First-principles data

1. a-SiO2 terminated by OH at an areal density of 4.1 nm⁻², band of the symmetric C-H stretch of CH3 bonded to C (2 modes per cell) at the reacting site after the step O-H* + SiMe3(NEt2) → O-SiMe2(NEt2)* + CH4, cell area 1.5 nm²: rev-vdW-DF2 (remark: not checked against measurements; one small patch, and a learned potential made the glass; the product may have lower forms) IR intensity per cell with the field normal to the surface 8.7 km/mol